Calculations on Mg11Ni4In9 intermetallic (space group Cmmm, #65) with r2SCAN yield a bulk resistivity times mean free path along the axis where the product is largest of 13.9 ×10⁻¹⁶ Ω m². Calculations on Pd7SbAs2 (space group I4/mmm) with r2SCAN yield a bulk resistivity times mean free path along the axis where the product is largest of 50.8 ×10⁻¹⁶ Ω m². Calculations on calcium palladium gallium silicide (Ca2Pd4Ga3Si) (space group P-4m2, #115) with r2SCAN yield a bulk resistivity times mean free path along the axis where the product is largest of 24.2 ×10⁻¹⁶ Ω m². Calculations on strontium ruthenium antimonide (SrRu2Sb2) (space group I4/mmm, #139) with r2SCAN yield a bulk resistivity times mean free path along the axis where the product is largest of 30.1 ×10⁻¹⁶ Ω m². With r2SCAN, we obtain for Ba3Ag4Sn4 intermetallic (space group Immm, #71) a bulk resistivity times mean free path along the axis where the product is largest of 37.7 ×10⁻¹⁶ Ω m². Calculations on Mg8Pt2Ge (space group Immm) with r2SCAN yield a bulk resistivity times mean free path along the axis where the product is largest of 18.9 ×10⁻¹⁶ Ω m². With r2SCAN, we obtain for Zr4Ru3Ir intermetallic (space group Pmmm, #47) a bulk resistivity times mean free path along the axis where the product is largest of 17.8 ×10⁻¹⁶ Ω m². With r2SCAN, we obtain for nickel cobalt telluride (NiCo2Te4) (space group C2/m, #12) a bulk resistivity times mean free path along the axis where the product is largest of 44.7 ×10⁻¹⁶ Ω m². With r2SCAN, we obtain for nickel rhodium sulfide (Ni3Rh3S8) (space group R-3m, #166) a bulk resistivity times mean free path along the axis where the product is largest of 35.3 ×10⁻¹⁶ Ω m². Calculations on scandium iridium phosphide (Sc3Ir7P4) (space group C2/m, #12) with r2SCAN yield a bulk resistivity times mean free path along the axis where the product is largest of 47.5 ×10⁻¹⁶ Ω m². Calculations on titanium tungsten carbide (Ti2W2C3) (space group C2/m, #12) with r2SCAN yield a bulk resistivity times mean free path along the axis where the product is largest of 21.2 ×10⁻¹⁶ Ω m². With r2SCAN, we obtain for chromium manganese arsenide (Cr3MnAs4) (space group P2/m, #10) a bulk resistivity times mean free path along the axis where the product is largest of 31.4 ×10⁻¹⁶ Ω m² and a degree of transport spin polarisation of 77 %. With r2SCAN, we obtain for Ca2Ni4PtAs3 (space group P-4m2) a bulk resistivity times mean free path along the axis where the product is largest of 25.0 ×10⁻¹⁶ Ω m². Calculations on Ca4Pd2Ag5 intermetallic (space group P2/m, #10) with r2SCAN yield a bulk resistivity times mean free path along the axis where the product is largest of 22.3 ×10⁻¹⁶ Ω m². Calculations on thorium beryllium carbide (Th2BeC2) (space group I4/mmm, #139) with r2SCAN yield a bulk resistivity times mean free path along the axis where the product is largest of 15.3 ×10⁻¹⁶ Ω m². With r2SCAN, we obtain for La3Cu9In2 intermetallic (space group Immm, #71) a bulk resistivity times mean free path along the axis where the product is largest of 20.9 ×10⁻¹⁶ Ω m². With r2SCAN, we obtain for calcium platinum phosphide (CaPt3P) (space group P4/nmm, #129) a bulk resistivity times mean free path along the axis where the product is largest of 21.8 ×10⁻¹⁶ Ω m². With r2SCAN, we obtain for iron nickel silicide (FeNi8Si2) (space group Immm, #71) a bulk resistivity times mean free path along the axis where the product is largest of 23.0 ×10⁻¹⁶ Ω m². With r2SCAN, we obtain for Ba2AgAu3Sn4 intermetallic (space group P-4m2, #115) a bulk resistivity times mean free path along the axis where the product is largest of 29.6 ×10⁻¹⁶ Ω m². With r2SCAN, we obtain for VCo2Ni intermetallic (space group R-3m, #166) a bulk resistivity times mean free path along the axis where the product is largest of 19.5 ×10⁻¹⁶ Ω m² and a degree of transport spin polarisation of -10 %. With r2SCAN, we obtain for La6FeGa2 intermetallic (space group P-62m, #189) a bulk resistivity times mean free path along the axis where the product is largest of 48.0 ×10⁻¹⁶ Ω m². With r2SCAN, we obtain for scandium tin sulfide (Sc2SnS) (space group R-3m, #166) a bulk resistivity times mean free path along the axis where the product is largest of 28.2 ×10⁻¹⁶ Ω m². Calculations on Ba6RhPt2 intermetallic (space group Pnnm, #58) with r2SCAN yield a bulk resistivity times mean free path along the axis where the product is largest of 113 ×10⁻¹⁶ Ω m². Calculations on VCeOTe2 (space group C2/m, #12) with r2SCAN yield a bulk resistivity times mean free path along the axis where the product is largest of 138 ×10⁻¹⁶ Ω m² and a degree of transport spin polarisation of -2 %.